Compound; Space group; Theory; Remark; Result
bcc Nb(111) contact on cubic ZrO2(111), coincidence cell 2; -; r2SCAN+rVV10 with HSE06 band edges; this method failed a lab check: a barrier's change between two metals on one substrate; "electron barrier 0.924 eV; hole barrier 4.07 eV"
CdGeIn2N4; I-42m; r²SCAN; -; "hole mass in the heaviest direction 1.14 mₑ; holes' distance to the next band at their edge 0.17 eV; holes' least distance to the next band, among the states near their edge 0.09 eV; distance from the holes' edge to the other spin's 0.00 eV"
rhombohedral CaCN2(11-20) on top of hexagonal WSe2(0001); -; r2SCAN+rVV10; -; "work of separation 0.335 J/m²; shortest distance across 3.19 Å; interface dipole -0.0651 eV"
cubic CaF2(110) on top of cubic Bi2Sn2O7(110); -; r2SCAN+rVV10; -; "work of separation 0.818 J/m²; shortest distance across 2.15 Å; interface dipole -0.906 eV"
bct Pa(101) on top of orthorhombic SrCaSi(101), coincidence cell 3; -; r2SCAN+rVV10; -; "shortest distance across 3.04 Å; interface dipole 1.27 eV"
rhombohedral CaPtF6(01-12) on top of hexagonal MoSe2(0001); -; r2SCAN+rVV10; -; "work of separation 0.269 J/m²; shortest distance across 3.00 Å; interface dipole 0.243 eV"
rhombohedral RbTbSe2(10-14) on top of cuprite Cu2O(110); -; r2SCAN+rVV10; -; "shortest distance across 2.23 Å; interface dipole -0.799 eV"
P-4m2 InGaSb2(100) [zincblende (110)] on Cmce BaSiN2(010); -; r2SCAN+rVV10 with HSE06 band edges; -; "valence offset (film less substrate) -0.119 eV; conduction offset (film less substrate) -4.14 eV"
β-In2S3(001)/cubic SrTe(100) heterojunction; -; r2SCAN+rVV10 with HSE06 band edges; -; "valence offset (film less substrate) -1.46 eV; conduction offset (film less substrate) -1.72 eV"
N2ScZr; P4/mmm; r²SCAN; -; formation energy -2.11 eV per atom
rhombohedral RbIO3(11-20) on top of cubic Si(110), coincidence cell 2; -; r2SCAN+rVV10; -; "work of separation 1.22 J/m²; shortest distance across 1.63 Å; interface dipole -0.980 eV"
Sr–CdSe(10-10) interface; -; r²SCAN; -; interface energy -4.33 J/m²